Simulation summary

* pyrochlore La2Ti2O7, -1% equibiaxial strain in (001): MACE-MPA-0 (machine-learned potential) strain energy per atom 2.512 meV atom⁻¹, average in-plane stress (σxx + σyy)/2 (tensile > 0) -3.109 GPa